Simulation summary

[DFT-r2SCAN] NaInTe2 (space group Ibam), no spin: formation energy = -0.7 eV per atom
[DFT-r2SCAN] WZrHf14O32 (space group P1): formation energy = -3.7 eV per atom
[DFT-r2SCAN] NiScB2 (space group Pnma): formation energy = -0.7 eV per atom
[r2SCAN+U] GdY3Fe4O12 (space group Pm): formation energy = -2.9 eV per atom
[r2SCAN+rVV10] ordered BaHf0.5Ti0.5O3 (space group P4mm): formation energy = -3.6 eV per atom
[DFT-r2SCAN] NbSe4 (space group P4/mcc): formation energy = -0.6 eV per atom
[r2SCAN+rVV10] Fe5Ge (space group P-3m1): formation energy = -0.1 eV per atom
[DFT-r2SCAN] RuMn3 (space group Cmcm): formation energy = -0.1 eV per atom
[r2SCAN+rVV10] GaBiS3 (space group Ama2): formation energy = -0.6 eV per atom
[r2SCAN+U] LuFe7P8O32 (space group P1): formation energy = -2.3 eV per atom
[DFT-r2SCAN] NbTi2Si (space group P42/n): formation energy = -0.5 eV per atom
[r2SCAN+U] W16Sr7AsO48 (space group P1): formation energy = -2.4 eV per atom
[r2SCAN+rVV10] CsHgBr3 (space group C2/c): formation energy = -1.2 eV per atom
[DFT-r2SCAN] AuBiO2 (space group C2/c): formation energy = -0.8 eV per atom
[DFT (LDA)] Ag32NbY31 (space group Im-3m): formation energy = -0.3 eV per atom
[DFT-r2SCAN] NiGeO3 (space group R-3): formation energy = -1.6 eV per atom
[r2SCANh] ordered Hf1.75Zr0.25CN4 (space group P3m1): formation energy = -1.3 eV per atom
[HSE06+D3] Mg3TeO6 (space group R-3): formation energy = -2.3 eV per atom
[DFT-r2SCAN] Mn2ZnN (space group P21/m): formation energy = -0.4 eV per atom
[DFT (LDA)] ordered ZnTe0.2Se0.8 (space group I-4): formation energy = -0.6 eV per atom
[DFT-r2SCAN] Ce2Ba4O7 (space group Cmce): formation energy = -3.1 eV per atom
[r2SCAN+rVV10] 1T-HfS2 (space group P-3m1): formation energy = -1.8 eV per atom
[DFT-r2SCAN] WLi4O5 (space group I4): formation energy = -2.4 eV per atom
[DFT-r2SCAN] AlIrZr (space group P-62m): formation energy = -1.0 eV per atom
[DFT-r2SCAN] MgRbBO3 (space group P213): formation energy = -2.6 eV per atom
[DFT-r2SCAN] Pd5Ge (space group C2/m): formation energy = -0.3 eV per atom
[r2SCAN+U] Ti2CrO5 (space group P-1): formation energy = -3.0 eV per atom
[DFT-r2SCAN] CaZn2Al2 (space group I4/mmm): formation energy = -0.3 eV per atom
[DFT-r2SCAN] Sn2Cu4Sr (space group I4/mcm): formation energy = -0.2 eV per atom
[DFT-r2SCAN] Zn2PdSc (space group Fm-3m): formation energy = -0.6 eV per atom
[DFT-r2SCAN] Zr3Y2Ge4 (space group P21/c): formation energy = -1.0 eV per atom
[DFT-HSE06] Nb2TiZnO8 (space group P2): formation energy = -2.7 eV per atom